Computed values

Task: estimate the r2SCAN+rVV10 result for a Zn atom occupying a Fe lattice site (Zn_Fe) in Fe3Mg2P (space group R-3m, no. 166) (1 in 12) (remark: not the ground state).
Answer: density of states within about 0.4 eV of the Fermi level 0.604 states/eV per atom, spin polarisation near the Fermi level -35.78 %, net spin moment of the cell 23.29 μB and largest spin moment on one atom 2.447 μB